Computed values

rev-vdW-DF2 run on amorphous SiO2 with 4.1 OH per nm², band of the skeletal bend at CH bonded to two C and Hf (mixed with the skeletal bend at Hf bonded to five C, N and two O; bend of CH bonded to two C and Hf; 2 modes per cell) at the reacting site before the step O-H* + (O)2Hf(C5H5)(NMe2)* → (O)3Hf(C5H5)* + HNMe2 (earlier: HfCp(NMe2)3 binds at O-H and loses NMe2 as HNMe2, then the grafted group loses NMe2 as HNMe2 to another O-H), 1.5 nm² cell (remark: such values missed their lab check in r2SCAN+rVV10; one small patch, and a learned potential made the glass) finished: intensity-weighted average harmonic wavenumber = 833 cm^-1